First-principles data

Calculations on an extra Ar atom in amorphous Ti35Si22N43 (in one cell, at the highest saddle of the easiest endless path, with nearby atoms Ti 2.49, N 2.51, Ti 2.52, N 2.56, Si 2.56, Si 2.63, N 2.68, N 2.68, N 2.78, Ti 3.00 Å away) with DFT-r2SCAN (remark: a learned potential made the glass) yield an Ar net atomic charge (Bader partitioning) of -0.16 e, an approximate partial atomic volume of argon of 22.0 Å^3, a cell magnetic moment with Ar minus without Ar of -1.03 μB and a maximum host-atom displacement d_max (found for nitrogen) of 1.34 Å. With RPBE//rev-vdW-DF2, we obtain for the step CH3CH2I* → C2H5* + I* on DMPD-precovered Ru(0001) (1.3 DMPD/nm²) (1.59 nm² cell, dmpd: 2,4-dimethylpentadienyl) (remark: not checked against measurements) a reaction energy with each species adsorbed separately of -1.24 eV. With DFT (LDA), we obtain for layered hexagonal phase of AlN containing magnesium at 16.7% and zirconium at 16.7% of the cation sites, constrained to stay flat (clamped to the wurtzite phase's (0001) plane at +2% biaxial strain, one quasi-random Al32Mg8Zr8N48 cell) (remark: not checked against measurements) an energy above the wurtzite film of 103.4 meV per formula unit. Calculations on a C atom (in C8H24N4Ta; bonded to 3 H and N; one of 8 alike) of the adsorbed product of the step O-H* + Ta(NMe2)5 → O-Ta(NMe2)4* + HNMe2 on ZrO2(001) (monoclinic, hydroxylated, bridging OH at 7.5 nm⁻²) (coverage 0.93 per nm²) with PBEsol ΔSCF on r2SCAN+rVV10 geometries (remark: not checked against measurements; the product may have lower forms) yield a ΔE_B(C 1s) relative to C bonded to 3 H and N in the free Ta(NMe2)5 molecule of -0.39 eV. Calculations on aqueous hydrolysis of SiH3-OH at the Si–O linkage (3 further explicit waters, in pure water, associative path) with ωB97M-V/C-PCM//B3LYP-D4 (remark: this method missed its lab check) yield a free energy of the pre-reaction complex with respect to the isolated reactants at 25 °C of 8.3 kJ mol⁻¹, a ΔG_IM relative to the sum of the isolated reactants (adduct intermediate, T = 25 °C) of 101.2 kJ mol⁻¹ and a relative free energy of the product complex (PC) at 25 °C, with the sum of the isolated reactants set to zero of 8.2 kJ mol⁻¹. With HSE06 on r2SCAN geometries, we obtain for a Zn atom (bonded to 4 O at 1.86 to 2.04 Å) in non-crystalline Ga-Zn oxide of metal composition Ga:Zn = 2:1 (defect-free, quenched sample 6) (remark: such values missed their lab check; a learned potential made the glass) a ⁶⁷Zn quadrupolar coupling constant C_Q of 23.7 MHz. Calculations on Co on La's site in hexagonal La2O3 [P-3m1] (net spin 4 μB at charge 0 and 3 μB at charge -1) with DFT-HSE06 (remark: such values missed their lab check) yield a full width at half maximum of the emission band at 0 K for electron capture at charge 0 of 0.55 eV. With DFT-PBEsol, we obtain for the band of the Si-O stretch of OH bonded to Si (mixed with the bend of OH bonded to Si; motion of the slab's own bonds; 5 modes per cell) at the reacting site before the step O-H* + InMe3 → O-InMe2* + CH4 on (101) surface of α-cristobalite SiO2 with 4.9 Q³ silanols/nm² (1.6 nm² cell) (remark: not checked against measurements; rough, from few k-points) an IR band intensity per simulation cell (sum over both field directions parallel to the surface) of 610 km/mol. With DFT-r2SCAN, we obtain for Os interstitial migration in dimolybdenum nitride [I41/amd] a net atomic charge of Os from Bader analysis, lowest-energy state of -0.79 e, an Os magnetic moment in the lowest-energy configuration of 0 μB, a defect relaxation volume in the ground state of 22.7 Å^3, a nearest osmium-molybdenum separation in the lowest-energy state of 2.32 Å and a nearest osmium-nitrogen separation in the lowest-energy state of 2.76 Å. Calculations on an O vacancy capturing one H in amorphous In-Si-O (In:Si = 14:1) (mean over sites) with HISS (remark: a learned potential made the glass; not checked against measurements; some of its traps are shallow in r2SCAN, and may ionise in a larger cell; leaves out sites that trap nothing; at some sites another trap is over 1 eV lower) yield a charge-state transition level (1+/1-) under the CBM of -0.79 eV and a (+1/-1) charge transition level below the conduction band minimum, after any downhill hop in each charge state of -0.95 eV. Calculations on SiH2CH3 adsorbed on Si-terminated TaSi2(10-12) precovered with 9.2 Cl per nm² (1.53 nm² cell) with optB88-vdW//rev-vdW-DF2 (remark: the same calculation in rev-vdW-DF2 missed its lab check on clean surfaces; the surface itself rearranges; the layer rearranges into a higher form than its reference, and a lower one may exist; an adsorbed state may be short-lived; the layer has a lower arrangement that the search missed; may include a further rebuilding of the surface; the layer is metastable) yield a reaction energy to form it from the gases CH4, SiH4 and H2 of 0.74 eV and an adsorption energy difference from the bare surface (positive if weaker) of 1.36 eV. With r2SCAN+rVV10 on rev-vdW-DF2 geometries, we obtain for an ordered monolayer of the thiol C11H24S (R-SH → RS* + H*, R = undecyl, H* on a surface anion) on pristine (10-10) face of AlN (2.59 molecules per nm², 2 per cell) (remark: this kind of calculation missed its lab check; such changes were mostly too negative) a work function change upon coating (vacuum level shift, no band bending) of -0.81 eV.